Calculations on a short-circuited Mo(110)/Hf₀.₅Zr₀.₅O₂(001)/Mo(110) capacitor with a polar Pca2_1 film (8 cation planes thick, ordered alloy, bcc Mo strained to fit the film, abrupt single-domain model, polarization counted from cubic fluorite, with Zr in place of all the outermost cations at its top interface, at the top electrode) with r2SCAN+rVV10 (remark: this method missed its lab check; includes any change in the interface's bonding) yield a ferroelectric modulation of the electron barrier height (polarisation away from minus towards the electrode) of -0.36 eV and an effective screening length of -0.029 Å.